Calculated properties

G0W0@r2SCAN predicts that K2BiTaO6 (space group Fm-3m) has an electron complexity factor (G0W0) of 2.9, a me* (G0W0, lightest direction) of 0.28 m_e, an electron effective mass m* from one-shot GW along the axis of largest mass of 0.28 m_e, an assured G₀W₀ conduction-band complexity factor of 2.9 and an assured G0W0 electron DOS effective mass of 0.57 m_e. G0W0@r2SCAN gives KNbSe2 (space group Cm) an electron complexity factor (G0W0) of 2.7, a me* (G0W0, lightest direction) of 1.43 m_e, an electron effective mass m* from one-shot GW along the axis of largest mass of 7.28 m_e, an assured G₀W₀ conduction-band complexity factor of 2.5 and an assured G0W0 electron DOS effective mass of 4.44 m_e. G0W0@r2SCAN gives K2NbSbO6 (space group Fm-3m) an electron complexity factor (G0W0) of 3, a me* (G0W0, lightest direction) of 0.39 m_e, an electron effective mass m* from one-shot GW along the axis of largest mass of 0.39 m_e, an assured G₀W₀ conduction-band complexity factor of 3 and an assured G0W0 electron DOS effective mass of 0.80 m_e. G0W0@r2SCAN predicts that ZnIn2Ga2As4Te (space group R3m) has an electron complexity factor (G0W0) of 0.8, a me* (G0W0, lightest direction) of 0.04 m_e, an electron effective mass m* from one-shot GW along the axis of largest mass of 0.06 m_e, an assured G₀W₀ conduction-band complexity factor of 0.8 and an assured G0W0 electron DOS effective mass of 0.04 m_e. G0W0@r2SCAN predicts that PdSiS (space group P2_13) has an electron complexity factor (G0W0) of 4.4, a me* (G0W0, lightest direction) of 1.53 m_e, an electron effective mass m* from one-shot GW along the axis of largest mass of 1.53 m_e, an assured G₀W₀ conduction-band complexity factor of 4.4 and an assured G0W0 electron DOS effective mass of 4.10 m_e. G0W0@r2SCAN predicts that BeB2C4 (space group Cm) has an electron complexity factor (G0W0) of 1.6, a me* (G0W0, lightest direction) of 0.17 m_e, an electron effective mass m* from one-shot GW along the axis of largest mass of 1.29 m_e, an assured G₀W₀ conduction-band complexity factor of 1.6 and an assured G0W0 electron DOS effective mass of 0.41 m_e. G0W0@r2SCAN gives KNbS2 (space group P6_3/mmc) an electron complexity factor (G0W0) of 10.3, a me* (G0W0, lightest direction) of 0.34 m_e, an electron effective mass m* from one-shot GW along the axis of largest mass of 16.42 m_e, an assured G₀W₀ conduction-band complexity factor of 10.1 and an assured G0W0 electron DOS effective mass of 2.34 m_e. G0W0@r2SCAN predicts that SrBi2Ta2O9 (space group I4/mmm) has an electron complexity factor (G0W0) of 1.2, a me* (G0W0, lightest direction) of 0.76 m_e, an electron effective mass m* from one-shot GW along the axis of largest mass of 4.00 m_e, an assured G₀W₀ conduction-band complexity factor of 1.2 and an assured G0W0 electron DOS effective mass of 1.15 m_e. G0W0@r2SCAN predicts that TlBa2NbO6 (space group R-3) has an electron complexity factor (G0W0) of 2.9, a me* (G0W0, lightest direction) of 0.34 m_e, an electron effective mass m* from one-shot GW along the axis of largest mass of 0.35 m_e, an assured G₀W₀ conduction-band complexity factor of 2.9 and an assured G0W0 electron DOS effective mass of 0.70 m_e. G0W0@r2SCAN predicts that CaV2O6 (space group I4mm) has an electron complexity factor (G0W0) of 7.1, a me* (G0W0, lightest direction) of 0.35 m_e, an assured G₀W₀ conduction-band complexity factor of 3.7 and an assured G0W0 electron DOS effective mass of 1.22 m_e. G0W0@r2SCAN gives ZrRuSe (space group F-43m) an electron complexity factor (G0W0) of 0.8, a me* (G0W0, lightest direction) of 0.18 m_e, an electron effective mass m* from one-shot GW along the axis of largest mass of 0.18 m_e, an assured G₀W₀ conduction-band complexity factor of 0.8 and an assured G0W0 electron DOS effective mass of 0.16 m_e. G0W0@r2SCAN gives BaTa2O6 (space group P4/mmm) an electron complexity factor (G0W0) of 1.9, a me* (G0W0, lightest direction) of 0.31 m_e, an electron effective mass m* from one-shot GW along the axis of largest mass of 4.31 m_e, an assured G₀W₀ conduction-band complexity factor of 1.9 and an assured G0W0 electron DOS effective mass of 0.67 m_e. G0W0@r2SCAN gives NaNbSe2 (space group P63/mmc) an electron complexity factor (G0W0) of 6.4, a me* (G0W0, lightest direction) of 0.44 m_e, an electron effective mass m* from one-shot GW along the axis of largest mass of 0.81 m_e, an assured G₀W₀ conduction-band complexity factor of 6.4 and an assured G0W0 electron DOS effective mass of 2.18 m_e. G0W0@r2SCAN predicts that Ga2GeSe (space group P-4m2) has an electron complexity factor (G0W0) of 1, a me* (G0W0, lightest direction) of 0.09 m_e, an electron effective mass m* from one-shot GW along the axis of largest mass of 0.19 m_e, an assured G₀W₀ conduction-band complexity factor of 1 and an assured G0W0 electron DOS effective mass of 0.10 m_e. G0W0@r2SCAN gives ZnPdO3 (space group P-31c) an electron complexity factor (G0W0) of 6.8, a me* (G0W0, lightest direction) of 0.72 m_e, an electron effective mass m* from one-shot GW along the axis of largest mass of 1.46 m_e, an assured G₀W₀ conduction-band complexity factor of 6.8 and an assured G0W0 electron DOS effective mass of 3.92 m_e.